Calculated properties

[rev-vdW-DF2] reaction Ru(dmpd)* → Ru* + dmpd* on Ru(0001), dmpd: 2,4-dimethylpentadienyl (remark: this method puts whole depositions too far uphill): energy change of the surface reaction, each species adsorbed on its own = -0.34 eV